Computed values

Crystal & Case & Method & Remark & Change in forward barrier height due to zero-point energy, for hydrogen [eV] & Forward-barrier shift from zero-point motion with deuterium [eV] & ΔZPE‡_rev (H) [eV] & Zero-point energy correction to the reverse barrier for deuterium [eV] & Zero-point vibrational energy (ZPVE) correction to the energy of reaction, with H [eV] & ΔE_ZPE (reaction, D) [eV] \\
\hline
vacant O site near the interface of (001)-oriented monoclinic HfO2 on amorphous SiO2 & 0.6 Å into the amorphous SiO2 from interface 1, total charge 0, reaction: the O vacancy + H2 → 2 H on its cations & r²SCAN & one path at one site in one model; a lower spin state wasn't relaxed; only H's modes are counted, with one too many at the saddle; not checked against measurements & 0.033 & 0.023 & -0.040 & -0.028 & 0.073 & 0.052 \\
near-interface regular oxygen atom, a-Al2O3 on a-InGaZnO4 & 0.4 Å into the amorphous Al2O3 from interface 2, total charge +1, reaction: O-H → H on another O, sought towards the channel's middle & r²SCAN & one path at one site in one model; the start is hardly a minimum; only H's modes are counted, with one too many at the saddle; not checked against measurements & -0.079 & -0.056 & -0.113 & -0.080 & 0.034 & 0.024 \\
trivalent Si center back-bonded to two N atoms and one O atom near the Si(001)/Si2N2O interface & 3.5 Å into the amorphous Si2N2O from interface 1, total charge 0, reaction: Si• + H2O → Si-OH + H & r²SCAN & one path at one site in one model; the released atom ends up bonded, not free; only H's modes are counted; not checked against measurements & -0.182 & -0.129 & -0.003 & -0.002 & -0.180 & -0.127 \\
regular N atom near the interface of nitrided SiO2 on the polar faces of 4H-SiC & 1.1 Å into the amorphous SiO2 from interface 1, the Si face, (0001), of 4H-SiC against nitrided SiO2, total charge +1, reaction: H in a bond of the channel → H on the interface's N & r²SCAN & one path at one site in one model; the products have a lower arrangement; only H's modes are counted; not checked against measurements & -0.105 & -0.074 & -0.176 & -0.124 & 0.071 & 0.050 \\